Calculated properties

Within DFT-PBEsol, tetragonal AgZn₂GaTe₄ (I4̄2m, tetragonal) (remark: without LO-TO splitting) is found to have a top zone-centre optical mode of 205 cm⁻¹. monoclinic CaSnAs₂O₈ (C2/m, monoclinic) (in the CaSnP₂O₈ lattice) was studied in MACE-MPA-0 (machine-learned potential), where its lowest zone-centre optic mode frequency (negative when imaginary) equals -60.47 cm⁻¹. tetragonal SrCuTeF (P4/nmm, tetragonal) (-1.2% axial strain in the [100] direction) was studied in r2SCANh, where its calculated direct band gap equals 2.501 eV. triclinic In₃GaS₄Te₂ (P1, triclinic) was studied in DFT-r2SCAN, where its maximum phonon frequency at Γ (simulation cell) equals 377.7 cm⁻¹ and its Ga₂S₂Te–In₂S₂Te mixing energy (Cc endmembers as reference) equals 3.913 meV atom⁻¹. ScAg2InO4 (P-3m1) was studied in DFT-PBEsol (remark: doubtful), where its hole conductivity effective mass (directional harmonic mean) equals 0.694 m₀. Measurements on unstrained SrO (Fm-3m) find an electronic permittivity of 3.31 (square of refractive index, labelled sodium D line) and a refractive index of 1.87 (at 589.3 nm, 293 K). Within r2SCAN+D3(BJ)-ATM, rock-salt SrO (Fm-3m) (+0.8% biaxial strain in the (001) plane) is found to have a lowest zone-centre optic mode frequency (negative when imaginary) of 202.2 cm⁻¹, an average ε∞ of 3.515, a static refractive index n(0) averaged over directions of 1.875 and a double refraction (ne − no) of 0.002. 3R-YCuO₂ (+2% axial strain in the [112̄0] direction) was studied in PET-MAD-S 1.6+D3(BJ) (machine-learned potential), where its strain-induced change in total energy equals 2.848 meV atom⁻¹ and its uniaxial stress (tension positive) equals 3.024 GPa. monoclinic CaAgI₂Br (C2, monoclinic) was studied in DFT-HSE06 (remark: without LO-TO splitting), where its top zone-centre optical mode equals 182 cm⁻¹. tetragonal Cs₂SrZnBi₂ (P4̄m2, tetragonal) was studied in DFT-r2SCAN, where its E_f equals -0.60 eV atom⁻¹. triclinic MnScAlS₂Se₂ (P1, triclinic) was studied in DFT-PBEsol, where its isotropic aggregate VS equals 1.704 km/s and its θD from the mean sound velocity equals 196.4 K. tetragonal GeSi₃ (P4̄m2, tetragonal) was studied in sX-LDA, where its calculated direct band gap equals 0.890 eV. cubic HfAl₇ (Fm3̄m, cubic) was studied in r2SCAN+SOC, where its near-Fermi-level density of states (DOS, window half-width ≈ 0.2 eV) equals 0.506 states/eV per atom. Ta3NbRh4In2 (Amm2) was studied in PET-OMat-S (machine-learned potential), where its bulk elastic modulus equals 148 GPa. K2VMnF6 (Fm-3m) was studied in PBEsol+U, where its conduction-band effective mass equals 0.53 m₀. Within GW (G₀W₀@PBE), Ca3NSb (Pm-3m) (at 3 GPa) is found to have a calculated band gap of 0.88 eV. monoclinic Cu₂HgSiSeTe₃ (Cm, monoclinic) was studied in DFT-HSE06, where its V/N equals 26.8 Å3/atom.